Computed values

When a surface W atom (bonded to H and 10 W; level with the adsorbate-free surface's top heavy atom; one of 3 alike) beside the adsorbed product of the step Me* → CH2* + H* (earlier: Me is adsorbed alone) on pristine tungsten (110) substrate (surface coverage 0.88 nm⁻²) is calculated with r2SCAN ΔSCF on r2SCAN+rVV10 geometries (remark: its lab check passed, but had no case like this; the product may have lower forms), the W 4f7/2 binding energy (referenced to the Fermi level, calibrated to one measured line) is 31.24 eV, the ΔBE(W 4f7/2) vs. the substrate peak is -0.15 eV, the initial-state contribution to the W 4f7/2 core-level shift relative to the substrate peak is 0.07 eV and the screening component of the substrate-referenced tungsten 4f7/2 binding-energy shift is -0.22 eV.